Computed values

At the r²SCAN level, a (110)-oriented SrCaPBr surface in P4/mmm (9.2 Å thin film) shows an ionisation energy of 3.4 eV.

At the vdW-DF-cx level, a neutral Va_{Te} center in KNaTe in Pnma (24-atom supercell, elemental reference states) (remark: doubtful: it includes the strain energy of another functional's geometry) shows a formation energy of 3.8 eV.